First-principles data

We ran r²SCAN on the HfCu2(112) surface [I4/mmm] and found that its surface energy is 2.00 J/m2.
We ran r²SCAN on the SrCu4As2(0001) surface [R-3m] and found that its surface energy is 1.07 J/m2.
When the Ti8NiZn3(110) surface [P4/mmm] (nonmagnetic calculation) is calculated with r²SCAN, the surface energy is 2.10 J/m2.
When the Ti2AsTe2(0001) surface [R-3m] is calculated with PBEsol, the surface energy is 0.09 J/m2.